First-principles data

Q: What does r2SCAN meta-GGA give for ZrSnS2Se2 (space group Pm) (remark: doubtful: it includes the strain energy of another functional's geometry)?
A: The ΔE_f is -1.03 eV atom⁻¹.

Task: estimate the LDA (VWN) result for Mg₂CdO₃ (space group Immm).
Answer: calculated min. direct gap 2.495 eV

Task: estimate the AM05 result for Nb_{Zr} in ZrO₂ (space group P4₂/nmc) (1 in 8).
Answer: total spin magnetic moment of the cell 0.999 μB and maximum atom-resolved spin moment 0.778 μB

Task: estimate the WC result for the (111) surface of Cu3Ni (space group Pm-3m) (4.1 Å film).
Answer: electronic density of states near the Fermi level (within about 0.2 eV) 0.688 states/eV per atom

Q: What does DFT (PBE) give for the cubic SnO₂ (001) surface (space group Pa3̄) (5.1 Å film)?
A: The ionization energy is 7.52 eV.
In experiments on SnO2 (P42/mnm), the ionisation energy is 8.6 eV.

Task: estimate the r2SCAN meta-GGA result for Se_{P} (next to 2 P) in HgP₄ (space group P2₁/c) (1 in 24) (remark: doubtful: a label or description may not fit the structure that was computed).
Answer: mean distance between the dopant and its 2 nearest neighbours 2.476 Å

Task: estimate the r2SCAN meta-GGA result for HfTa₂C₃ (space group I4/mmm).
Answer: cell volume per atom 11.5 Å^3/atom

Q: What does HSE06@PBE give for the Cd₂ZnTe₃ (112̄0) surface (space group P3m1) (6.9 Å film)?
A: The E_vac − E_CBM is 3.55 eV.

Task: estimate the DFT (PBEsol) result for Sb_{As} (next to 3 Al and 1 Ga) in Ga₄Al₃BN₄As₄ (space group P3m1) (1 in 8).
Answer: ΔE_sub 1.75 eV

Task: estimate the DFT (PBEsol) result for neutral V_{Hf} in Ti₂HfCN₂ (space group P3̄m1) (24-atom cell, from the pure elements).
Answer: ΔE_f 3.82 eV

Task: estimate the MS2 result for Ag₉GaSn₂ (space group P3̄m1) (remark: doubtful: it includes the strain energy of another functional's geometry).
Answer: ΔE_f -0.03 eV atom⁻¹

Task: estimate the rev-vdW-DF2 result for a 2D sheet of PbTiCl₆ (space group R3) (1 layer).
Answer: cleavage energy 0.19 J/m²

Q: What does DFT (PBE) give for HfZrN2 (space group C2/m)?
A: The electronic density of states near the Fermi level (within about 0.2 eV) is 0.262 states/eV per atom.

Task: estimate the DFT (PBE) result for the CuInAl (110) surface (space group Fmmm) (4.4 Å film).
Answer: E_vac − E_F 4.05 eV

Task: estimate the PBE+D3(BJ) result for a 2D sheet of MoSTe (space group Cm) (3 layers).
Answer: average distance from each atom to its closest neighbor 2.502 Å, thickness between the outermost atoms 17.11 Å and mean interlayer distance 6.689 Å

Task: estimate the HSE06@PBE result for Rb₂PtC₂ (space group P3̄m1).
Answer: calculated bandgap 1.88 eV